Computed values

crystal & space group & case & method & result \\
\hline
Al$_{3}$Ga$_{3}$Sb$_{7}$Tl & R3m, No. 160 & - & PET-OMat-S+D3(BJ) (machine-learned potential) & min. optical phonon freq. at Γ (imag. as negative) 19.94 cm^-1 \\
CBr4N2S3 & Pna21 & at 2 GPa & PET-OMAD-S+D3(BJ) (machine-learned potential) & min. optical phonon freq. at Γ (imag. as negative) 21.37 cm^-1 \\
plutonium(III) oxysulfide (Pu$_{2}$O$_{2}$S) & P$\bar{3}$m1, No. 164 & uniaxial strain ε = +0.8% along [0001] & MACE-MPA-0 (machine-learned potential) & min. optical phonon freq. at Γ (imag. as negative) 71.31 cm^-1 \\
CaCu$_{4}$O$_{6}$Sr & P2$_{1}$/m, No. 11 & - & GGA-PBEsol & min. optical phonon freq. at Γ (imag. as negative) 65.60 cm^-1 \\
In$_{2}$NTi$_{6}$ & P$\bar{3}$m1, No. 164 & - & PET-OMat-S (machine-learned potential) & min. optical phonon freq. at Γ (imag. as negative) 98.75 cm^-1 \\
Ta2MoO8 & Cmm2 & - & CHGNet 0.3.0 (machine-learned potential) & min. optical phonon freq. at Γ (imag. as negative) -169.0 cm^-1 \\
ZrAu3S4 & P-43m & - & GGA-PBEsol & min. optical phonon freq. at Γ (imag. as negative) 17.15 cm^-1 \\
K$_{3}$NbO$_{8}$ & I$\bar{4}$2m, No. 121 & - & r2SCAN meta-GGA & min. optical phonon freq. at Γ (imag. as negative) 43.90 cm^-1; average electronic part of the relative permittivity 2.664; directionally averaged long-wavelength refractive index 1.632; refractive index difference n$_{e}$ − n$_{o}$ 0.005 \\
Al$_{5}$AsP$_{2}$Sb$_{2}$ & I$\bar{4}$m2, No. 119 & - & PET-OMAD-S+D3(BJ) (machine-learned potential) & min. optical phonon freq. at Γ (imag. as negative) 50.87 cm^-1 \\
Y2ZnPtO6 & C2/m & - & MACE-MPA-0 (machine-learned potential) & min. optical phonon freq. at Γ (imag. as negative) -62.93 cm^-1 \\
Ag$_{2}$Au$_{6}$Mn & C2/m, No. 12 & - & PET-OMat-S (machine-learned potential) & min. optical phonon freq. at Γ (imag. as negative) 44.56 cm^-1 \\
MgTe$_{6}$Zn$_{5}$ & P3m1, No. 156 & - & GGA-PBEsol & min. optical phonon freq. at Γ (imag. as negative) 27.56 cm^-1 \\
ordered Sn$_{0.375}$Ge$_{0.375}$Si$_{0.25}$ & R3m, No. 160 & - & PET-OMat-S (machine-learned potential) & min. optical phonon freq. at Γ (imag. as negative) 28.45 cm^-1 \\
BaPbSc4O8 & Pm & - & SevenNet-l3i5 (machine-learned potential) & min. optical phonon freq. at Γ (imag. as negative) 49.14 cm^-1 \\
Sr2Y2O5 & P4/mmm & - & CHGNet 0.3.0 (machine-learned potential) & min. optical phonon freq. at Γ (imag. as negative) -54.47 cm^-1 \\
silver aluminium telluride (AgAlTe$_{2}$) & Amm2, No. 38 & - & GGA-PBEsol & min. optical phonon freq. at Γ (imag. as negative) 16.72 cm^-1; R at 589 nm 31.65 %; index of refraction n for 589 nm light 3.421; 589 nm extinction coefficient 0.691; index of refraction n for 193 nm light 1.261; 193 nm extinction coefficient 2.085 \\
Zr4AgC2Bi & P-6m2 & - & MACE-MPA-0 (machine-learned potential) & min. optical phonon freq. at Γ (imag. as negative) 46.58 cm^-1 \\
Br$_{6}$SnZn & R$\bar{3}$, No. 148 & - & GGA-PBEsol & min. optical phonon freq. at Γ (imag. as negative) 43.73 cm^-1 \\
ordered Ta$_{0.5}$Nb$_{0.5}$Mo & Pmmm, No. 47 & -3% (010) biaxial strain, out-of-plane dimension fixed & GGA-PBEsol & min. optical phonon freq. at Γ (imag. as negative) 175.5 cm^-1 \\
NiRuW$_{2}$ & P4/mmm, No. 123 & - & GGA-PBEsol & min. optical phonon freq. at Γ (imag. as negative) 112.1 cm^-1 \\
Ag$_{2}$Au$_{6}$GaSb & C2, No. 5 & - & PET-OMAD-S (machine-learned potential) & min. optical phonon freq. at Γ (imag. as negative) 22.44 cm^-1 \\
BDyPRu$_{2}$ & Cmcm, No. 63 & - & MACE-MPA-0 (machine-learned potential) & min. optical phonon freq. at Γ (imag. as negative) 82.67 cm^-1 \\
GeMnRu & P6$_{3}$/mmc, No. 194 & - & GGA-PBEsol & min. optical phonon freq. at Γ (imag. as negative) -88.85 cm^-1 \\
Ba$_{5}$Mg & P$\bar{6}$2m, No. 189 & - & GGA-PBEsol & min. optical phonon freq. at Γ (imag. as negative) 37.54 cm^-1 \\
ScNi2Cd & Fm-3m & - & SevenNet-l3i5 (machine-learned potential) & min. optical phonon freq. at Γ (imag. as negative) 86.39 cm^-1 \\
AuPd2CuSn2 & P3m1 & - & PET-OMat-S (machine-learned potential) & min. optical phonon freq. at Γ (imag. as negative) 35.57 cm^-1 \\
ditellurium iodide (Te$_{2}$I) & C2/m, No. 12 & - & rev-vdW-DF2 & min. optical phonon freq. at Γ (imag. as negative) 29.12 cm^-1 \\
Co$_{8}$W & I4/mmm, No. 139 & - & GGA-PBEsol & min. optical phonon freq. at Γ (imag. as negative) 138.9 cm^-1 \\
AlAuTe$_{2}$ & I$\bar{4}$2d, No. 122 & - & DFT-LDA & min. optical phonon freq. at Γ (imag. as negative) 15.52 cm^-1 \\
AlAu$_{4}$U & F$\bar{4}$3m, No. 216 & - & MACE-MPA-0 (machine-learned potential) & min. optical phonon freq. at Γ (imag. as negative) -42.91 cm^-1 \\
Ti5Co & Cmmm & - & PET-OMat-S (machine-learned potential) & min. optical phonon freq. at Γ (imag. as negative) 82.20 cm^-1 \\
Fe$_{5}$Ni$_{2}$Rh & I4/mmm, No. 139 & - & MACE-MPA-0 (machine-learned potential) & min. optical phonon freq. at Γ (imag. as negative) 93.25 cm^-1 \\